DFT results

Formula	Space group	Theory	Result
Zn8Cd7WSi16P32	I-4, no. 82	r2SCAN	atomic volume 20 Å^3/atom
Cu3TaTe4	P-43m	r2SCAN	modulus of rigidity (G) 23 GPa; Young's modulus 56 GPa